Formula  Symmetry  Theory  Remark  Result  experiment
Zr<sub>2</sub>V<sub>3</sub>Ni  R-3m  DFT-r2SCAN  the magnetic order is undecided  largest atom-resolved magnetic moment 0.67 μB; magnetic polarization J 0.00 T; abs(P(E<sub>F</sub>)) 0.00 %; lowest energy among non-FM spin configurations, referenced to FM -3 meV per magnetic atom  -
AlVO4  C2/m  DFT-r2SCAN  -  formation energy from the elements -2.85 eV atom⁻¹  -
Si<sub>7</sub>Se<sub>12</sub>S<sub>2</sub>  I-4  DFT-HSE06  -  ε<sub>∞</sub> 2.94; frequency of the lowest-lying optic mode at the zone centre 24 1/cm; max. Gamma-point phonon frequency (incl. LO/TO splitting) 539 1/cm  -
YbCuO2  R-3m  r²SCAN+U  the magnetic order is undecided  lowest energy among non-FM spin configurations, referenced to FM 0.0 meV per magnetic atom  -
Tl<sub>4</sub>GeSe<sub>4</sub>  P-42<sub>1</sub>c  DFT-HSE06  -  calculated minimum direct energy gap 1.70 eV; calculated band gap including spin-orbit coupling 1.54 eV; density ρ 6.49 g cm⁻³; energy relative to the most stable decomposition products 12 meV atom⁻¹  Tl4GeSe4 (monoclinic): band gap 1.6 eV, density 7.644 g/cm³ (X-ray density)
Ti<sub>5</sub>O<sub>9</sub>  C2/m  DFT-r2SCAN  -  formation energy from the elements -3.24 eV atom⁻¹  Ti5O9 (P-1): formation enthalpy -4319.5 kJ/mol (298 K)
(210) K<sub>2</sub>BiIrO<sub>6</sub> surface  Fm-3m  DFT-r2SCAN  -  work function 4.99 eV  -
Sr<sub>2</sub>Sn<sub>2</sub>V<sub>4</sub>WMoO<sub>22</sub>  P1  a fit to the RPA's screening (on r²SCAN's bands)  -  inverse screening length μ 1.32 Å⁻¹  -